Calculated properties

6-fold site of α-AlF3(01-12), reaction Al(NMe3)2* + 3 F* → Al vacancy + AlF3(NMe3)2(g) at a top Al atom (originally bonded to 6 F), 1.92 nm² cell / RPBE//r2SCAN+rVV10 (remark: not checked against measurements; a state may be metastable) / E_des of the etch product 1.33 eV